DFT results

With HISS, we obtain for a NiAgIn2(0 1 0) slab (Imm2) (10.8 Å film) (remark: doubtful: the cell's symmetry or starting geometry may have kept it from a lower structure) an electronic density of states near the Fermi level (within about 0.2 eV) of 0.324 states/eV per atom.

With optB86b-vdW, we obtain for NbWMo2Te8 (P-6m2) an electronic density of states near the Fermi level (within about 0.4 eV) of 0.331 states/eV per atom.

Calculations on a neutral nickel vacancy in CaFe2Ni3 (P6/mmm) (36-atom cell, from the pure elements) with DFT-r2SCAN yield a formation energy E_f of 1.94 eV.

With MACE-MPA-0 (machine-learned potential), we obtain for the (010) surface of Sr3Au2Ga4 (C2/m) (4.5 Å film) a surface energy per unit area of 0.70 J m⁻².

Calculations on a ScZrRuAg(1 1 0) slab (P4mm) (4.5 Å film) with DFT-HSE06 yield a computed VBM–CBM gap of 0.00 eV.

With DFT-PBEsol, we obtain for the (10-10) surface of Mg3Y3AuCu2 (P-62m) (6.4 Å film) an E_vac − EF of 3.04 eV.

With PET-OMat-S (machine-learned potential), we obtain for Pt8Cu (I4/mmm) an elastic tensor component C44 of 78.95 GPa and a νH of 0.385.

With DFT (LDA), we obtain for Pb substituting for In (site 2 of 7) in In7P6As (R3m) (1 in 21) (remark: doubtful) a net μ_spin per cell of 0.037 μB and a largest single-site spin moment (m_max) of 0.008 μB.

With HISS, we obtain for Pt5Cu7 (C2/m) an electronic density of states near the Fermi level (within about 0.4 eV) of 0.313 states/eV per atom.

Calculations on indium incorporated on the zinc sublattice (6-fold site) in Ca3PtZn8 (R-3m) (1 in 32) with BEEF-vdW yield an electronic density of states near the Fermi level (within about 0.4 eV) of 0.424 states/eV per atom.

With r2SCAN+rVV10, we obtain for the (110) surface of TiIrO4 (I41md) (6.9 Å film) an E_vac − EF of 6.59 eV.

With DFT-PBEsol, we obtain for a Ti5Sb(0 1 0) slab (Cmmm) (19.5 Å film) a surface energy per unit area of 2.25 J m⁻².

With PET-OMAD-S (machine-learned potential), we obtain for La3Pt3P2 (Cmcm) a bulk modulus K of 83 GPa.

Calculations on TlSe-type In0.5Ga0.5Te with DFT-PBEsol yield a V/N of 28.3 Å3/atom.

Calculations on Cl substituting for Se in TaW3S6Se2 (Pmm2) (1 in 4) with PET-OMat-S (machine-learned potential) (remark: doubtful: it includes the strain energy of another functional's geometry) yield a substitutional energy of -0.53 eV.

Calculations on a neutral N vacancy (site 1 of 4) in NbW2AlN4 (Pm) (32-atom cell, from the pure elements) with DFT-r2SCAN yield a formation energy E_f of 2.08 eV.